Simulation summary

substitutional Si_(1−x)Mg_x (Fd-3m, x = 3.12%, [Mg] = 1.5×10²¹ cm⁻³), periodically doped with neutral impurities, r2SCAN cell parameters from before doping, excluding SOC by LAK on r2SCAN geometries (remark: not checked against measurements; its carriers are neither clearly free nor bound) => ΔEC on doping (host-core aligned) 0.159 eV, unfolded spectral weight of the conduction band minimum 93 %, projection of the CBM state onto Mg 1.1 %, minority-minus-majority spin splitting of the conduction band minimum (CBM) 0.008 eV
Mg-doped Si (Fd-3m, 7.7×10²⁰ cm⁻³, 1.56 at.% substitutional Mg), periodically doped with neutral impurities, r2SCAN cell parameters from before doping, excluding SOC by TASK on r2SCAN geometries (remark: not checked against measurements; its carriers are neither clearly free nor bound) => ΔEC on doping (host-core aligned) 0.074 eV, unfolded spectral weight of the conduction band minimum 96 %, projection of the CBM state onto Mg 0.4 %, minority-minus-majority spin splitting of the conduction band minimum (CBM) 0.026 eV
BN in the cubic F-43m structure with 3.12% of the B atoms replaced by Cd (2.7×10²¹ cm⁻³), periodically doped with neutral impurities, r2SCAN cell parameters from before doping, excluding SOC by HSE06 on r2SCAN geometries (remark: not checked against measurements) => ΔEC on doping (host-core aligned) 0.153 eV, unfolded spectral weight of the conduction band minimum 92 %, projection of the CBM state onto Cd 6.1 %, minority-minus-majority spin splitting of the conduction band minimum (CBM) 0.013 eV
F-43m phase of SiGe with Mn-for-Ge substitution at 6.25% of the Ge positions (doping level 1.5×10²¹ cm⁻³), ordered alloy, periodically repeated neutral dopants, lattice constants fixed at the undoped r2SCAN values, no SOC by LAK on r2SCAN geometries (remark: not checked against measurements; its carriers are neither clearly free nor bound) => ΔEC on doping (host-core aligned) 0.032 eV, unfolded spectral weight of the conduction band minimum 67 %, projection of the CBM state onto Mn 24 %, minority-minus-majority spin splitting of the conduction band minimum (CBM) -0.375 eV
Zn2SnO4 (P4122) doped with 3.1×10^21 cm^-3 Mo on Zn sites (12.5% substitution), ordered neutral dopants, site CN = 6 (O neighbors), undoped-host lattice (r2SCAN), w/o SOC by HSE06 on r2SCAN geometries (remark: not checked against measurements) => ΔEC on doping (host-core aligned) -0.290 eV, unfolded spectral weight of the conduction band minimum 97 %, projection of the CBM state onto Mo 2.1 %
R3m-phase InGaZnO4 doped on the O site at S/(S + O) = 2.78 at.% (1.4×10²¹ S atoms/cm³), Ga, Zn in separate layers, ordered array of neutral dopants, site adjacent to 1 Ga and 3 Zn atoms, undoped-host r2SCAN cell, site point group Cs, SOC off by HSE06 on r2SCAN geometries (remark: not checked against measurements; another form is close in energy, and other methods may prefer it) => ΔEC on doping (host-core aligned) 0.082 eV, unfolded spectral weight of the conduction band minimum 97 %, projection of the CBM state onto S 1.3 %
zinc-blende SiC (3C, F-43m) with 3.12% Be substitution on the C sublattice (1.5×10²¹ dopants/cm³), neutral impurities periodically arranged on sites of -42m symmetry, undoped crystal's r2SCAN cell dimensions, no spin-orbit interaction by LAK on r2SCAN geometries (remark: not checked against measurements; another form is close in energy, and other methods may prefer it) => ΔEC on doping (host-core aligned) 0.086 eV, unfolded spectral weight of the conduction band minimum 96 %, projection of the CBM state onto Be 1.7 %, minority-minus-majority spin splitting of the conduction band minimum (CBM) 0.050 eV